First-principles data

formula  symmetry  system  method  result
Ca₂Pd₃AgAs₄  P4̄m2  As_Ca×, 40-atom host supercell  mTASK  density of states within about 0.4 eV of the Fermi level 0.304 states/eV per atom
ordered Sn₀.₂₅Ge₀.₆₂₅Si₀.₁₂₅  P1  -  LDA  volume 25.1 Å³ per atom